DFT results

r²SCAN run on V2Ta (P-3m1), on the lattice of V2W finished: in-plane ρλ product = 5.282 10⁻¹⁶ Ω m², c-axis resistivity–mean free path product = 4.397 10⁻¹⁶ Ω m²
BLYP run on In (I4/mmm), -1% uniaxial strain along [001] finished: in-plane ρλ product = 8.646 10⁻¹⁶ Ω m², c-axis resistivity–mean free path product = 8.781 10⁻¹⁶ Ω m²
PBEsol run on IrPd₂NiGe₂ (P4̄m2, no. 115) finished: in-plane ρλ product = 14.17 10⁻¹⁶ Ω m², c-axis resistivity–mean free path product = 20.86 10⁻¹⁶ Ω m², Hill-averaged Poisson ratio = 0.381, speed of sound (longitudinal, polycrystalline) = 4.687 km s⁻¹, shear sound speed (polycrystalline) = 2.055 km s⁻¹, Debye temperature derived from elastic moduli = 284.9 K
r²SCAN run on ScTe (P6̄m2, no. 187) finished: in-plane ρλ product = 11.86 10⁻¹⁶ Ω m², c-axis resistivity–mean free path product = 13.68 10⁻¹⁶ Ω m², energy per atom referenced to the NiAs-type structure = 106.7 meV per atom
SOGGA run on BaLiCu2 (R3m) finished: in-plane ρλ product = 14.74 10⁻¹⁶ Ω m², c-axis resistivity–mean free path product = 26.86 10⁻¹⁶ Ω m²
r²SCAN run on BaLu₃ (P4/mmm, no. 123), lattice fixed to that of BaLa₃ finished: in-plane ρλ product = 14.46 10⁻¹⁶ Ω m², c-axis resistivity–mean free path product = 32.38 10⁻¹⁶ Ω m²
PBEsol run on Lu₂S (P4/nmm, no. 129) finished: in-plane ρλ product = 23.77 10⁻¹⁶ Ω m², c-axis resistivity–mean free path product = 23.07 10⁻¹⁶ Ω m², Hill-averaged Poisson ratio = 0.245, speed of sound (longitudinal, polycrystalline) = 3.848 km s⁻¹, shear sound speed (polycrystalline) = 2.236 km s⁻¹, Debye temperature derived from elastic moduli = 261.9 K
PBEsol run on ScLa (P3̄m1, no. 164) finished: in-plane ρλ product = 12.30 10⁻¹⁶ Ω m², c-axis resistivity–mean free path product = 13.10 10⁻¹⁶ Ω m²
r2SCAN+rVV10 run on Ni3Sn (I4/mmm) finished: in-plane ρλ product = 12.78 10⁻¹⁶ Ω m², c-axis resistivity–mean free path product = 6.029 10⁻¹⁶ Ω m², structural energy difference relative to the Pm3̄m form = 22.61 meV per atom
r²SCAN run on Pd, -1.6% uniaxial strain parallel to [111] finished: in-plane ρλ product = 4.686 10⁻¹⁶ Ω m², c-axis resistivity–mean free path product = 3.877 10⁻¹⁶ Ω m², elastic strain energy = 1.882 meV per atom, longitudinal stress in uniaxial tension (+) or compression (−) = -2.784 GPa
PBEsol run on PtPd₂ (P3̄m1, no. 164) finished: in-plane ρλ product = 4.255 10⁻¹⁶ Ω m², c-axis resistivity–mean free path product = 4.603 10⁻¹⁶ Ω m²
r²SCAN run on ScCdGa (P6̄m2, no. 187), lattice fixed to that of ScAgGa finished: in-plane ρλ product = 13.65 10⁻¹⁶ Ω m², c-axis resistivity–mean free path product = 9.568 10⁻¹⁶ Ω m²
SCAN+rVV10 run on Pt, uniaxial [111] strain of +3%, laterally clamped finished: in-plane ρλ product = 3.444 10⁻¹⁶ Ω m², c-axis resistivity–mean free path product = 3.986 10⁻¹⁶ Ω m², elastic strain energy = 12.77 meV per atom, longitudinal stress in uniaxial tension (+) or compression (−) = 9.271 GPa
PBEsol run on HfNbAg (P4/nmm) finished: in-plane ρλ product = 7.633 10⁻¹⁶ Ω m², c-axis resistivity–mean free path product = 17.85 10⁻¹⁶ Ω m², Hill-averaged Poisson ratio = 0.328, speed of sound (longitudinal, polycrystalline) = 4.394 km s⁻¹, shear sound speed (polycrystalline) = 2.225 km s⁻¹, Debye temperature derived from elastic moduli = 281.6 K
r²SCAN run on CaIrGaSi (R3m, no. 160), lattice fixed to that of CaIrGaAl finished: in-plane ρλ product = 12.25 10⁻¹⁶ Ω m², c-axis resistivity–mean free path product = 18.08 10⁻¹⁶ Ω m²
PBEsol run on ZrSi2Ge (I4/mmm), on the lattice of ZrGa2Ge finished: in-plane ρλ product = 8.729 10⁻¹⁶ Ω m², c-axis resistivity–mean free path product = 9.391 10⁻¹⁶ Ω m²
PBEsol run on ZnNiSb2 (P-3m1), on the lattice of AuNiSb2 finished: in-plane ρλ product = 13.64 10⁻¹⁶ Ω m², c-axis resistivity–mean free path product = 13.34 10⁻¹⁶ Ω m²
r²SCAN run on B8 AlAs finished: in-plane ρλ product = 38.13 10⁻¹⁶ Ω m², c-axis resistivity–mean free path product = 26.65 10⁻¹⁶ Ω m²
PBEsol run on In2ZrTi (P4mm) finished: in-plane ρλ product = 11.13 10⁻¹⁶ Ω m², c-axis resistivity–mean free path product = 19.97 10⁻¹⁶ Ω m²
PBEsol run on NbVAl₂ (I4/mmm, no. 139) finished: in-plane ρλ product = 11.55 10⁻¹⁶ Ω m², c-axis resistivity–mean free path product = 7.285 10⁻¹⁶ Ω m²
WC run on hcp Al (P63/mmc) finished: in-plane ρλ product = 4.963 10⁻¹⁶ Ω m², c-axis resistivity–mean free path product = 4.421 10⁻¹⁶ Ω m², energy relative to the face-centred cubic (fcc) structure = 39.16 meV per atom
r²SCAN run on TaRu₃ (I4/mmm, no. 139), lattice fixed to that of WRu₃ finished: in-plane ρλ product = 5.712 10⁻¹⁶ Ω m², c-axis resistivity–mean free path product = 5.660 10⁻¹⁶ Ω m²
r2SCAN+SOC run on Ta (Im-3m), +1.2% uniaxial strain along [111] finished: in-plane ρλ product = 4.403 10⁻¹⁶ Ω m², c-axis resistivity–mean free path product = 4.367 10⁻¹⁶ Ω m², elastic strain energy = 1.605 meV per atom, longitudinal stress in uniaxial tension (+) or compression (−) = 2.420 GPa
r²SCAN run on LaPdGaSn (R3m, no. 160) finished: in-plane ρλ product = 14.77 10⁻¹⁶ Ω m², c-axis resistivity–mean free path product = 24.75 10⁻¹⁶ Ω m²
PBEsol run on Ag₃Te₂ (P3̄m1, no. 164) finished: in-plane ρλ product = 18.59 10⁻¹⁶ Ω m², c-axis resistivity–mean free path product = 28.18 10⁻¹⁶ Ω m², Hill-averaged Poisson ratio = 0.409, speed of sound (longitudinal, polycrystalline) = 3.217 km s⁻¹, shear sound speed (polycrystalline) = 1.262 km s⁻¹, Debye temperature derived from elastic moduli = 148.8 K
LAK run on RhAl (P4/mmm, no. 123) finished: in-plane ρλ product = 18.05 10⁻¹⁶ Ω m², c-axis resistivity–mean free path product = 18.31 10⁻¹⁶ Ω m²
PBEsol run on Ir₃Li (P4/mmm, no. 123) finished: in-plane ρλ product = 6.417 10⁻¹⁶ Ω m², c-axis resistivity–mean free path product = 9.178 10⁻¹⁶ Ω m², Hill-averaged Poisson ratio = 0.189, speed of sound (longitudinal, polycrystalline) = 3.717 km s⁻¹, shear sound speed (polycrystalline) = 2.303 km s⁻¹, Debye temperature derived from elastic moduli = 317.4 K
PBEsol run on TaNb₂Al (P4/mmm, no. 123) finished: in-plane ρλ product = 14.34 10⁻¹⁶ Ω m², c-axis resistivity–mean free path product = 10.65 10⁻¹⁶ Ω m², Hill-averaged Poisson ratio = 0.319, speed of sound (longitudinal, polycrystalline) = 5.319 km s⁻¹, shear sound speed (polycrystalline) = 2.743 km s⁻¹, Debye temperature derived from elastic moduli = 355.2 K
LDA run on rock-salt ZrN (Fm-3m), +3% biaxial strain in the (111) plane, other dimensions held finished: in-plane ρλ product = 6.867 10⁻¹⁶ Ω m², c-axis resistivity–mean free path product = 6.857 10⁻¹⁶ Ω m², elastic strain energy = 38.15 meV per atom, mean in-plane stress (negative in compression) = 16.83 GPa
PBEsol run on TaInS₂ (P6̄m2, no. 187), +2.4% uniaxial strain parallel to [0001] finished: in-plane ρλ product = 18.61 10⁻¹⁶ Ω m², c-axis resistivity–mean free path product = 32.57 10⁻¹⁶ Ω m², longitudinal stress in uniaxial tension (+) or compression (−) = 2.959 GPa
r²SCAN run on ZrTa (P4/nmm, no. 129), lattice fixed to that of ZrMo finished: in-plane ρλ product = 5.521 10⁻¹⁶ Ω m², c-axis resistivity–mean free path product = 10.53 10⁻¹⁶ Ω m²
r²SCAN run on CaPdAlGe (R3m, no. 160) finished: in-plane ρλ product = 12.76 10⁻¹⁶ Ω m², c-axis resistivity–mean free path product = 15.84 10⁻¹⁶ Ω m²